According to PET-OMAD-S (machine-learned potential), Ga2AlSbAs2 (Cm, monoclinic) has an average volume per atom of 24.6 Å3/atom.
At the PBE level, Co substituting for Pd in Hf2PdAl3 (R-3m) (1 in 4) shows an a of 5.296 Å, a unit-cell parameter c of 12.55 Å, a mean distance between the dopant and its 6 nearest neighbours of 2.540 Å and a ΔV_atom/V_atom of -1.365 %.
At the PBEsol level, the point defect Ag(Ni) in CoNi3Si8 (Pm-3m, cubic) (1 in every 6 substituted) shows an a of 5.434 Å, a mean distance between the dopant and its 8 nearest neighbours of 2.485 Å and a ΔV_atom/V_atom of 4.561 %.
At the PBEsol level, Sc2InAl2N5 (R-3m, rhombohedral) shows a calculated largest gap near EF of 1.398 eV and a calculated electronic gap between occupied and empty levels of 1.398 eV.
According to PBE, the (110) surface of Mg2CdO3 (I4/mmm) (6.7 Å film) (remark: doubtful: it includes the strain energy of another functional's geometry) has a surface energy of 0.44 J m-2.
According to MS2, a (110)-oriented zinc-blende GaAs surface (F-43m, cubic) (film thickness 10.0 Å) has an E_vac − E_VBM of 5.11 eV. Experiment gives the (110) surface of GaAs (F-43m) an ionisation energy of 5.56 eV (single crystal, (110) face, cleaved surface, photoelectric yield).
According to PBEsol, a (11-20)-oriented In2AlAsSb2 surface (P3m1, trigonal) (film thickness 4.4 Å) has an electron affinity of 3.75 eV.
According to SCAN, the point defect V(Sn)× in ordered Sn0.125Ge0.625Si0.25 (P3m1, trigonal) (simulation box of 32 atoms) has an electronic DOS in a window of about ±0.4 eV centered on the Fermi energy of 0.222 states/eV per atom.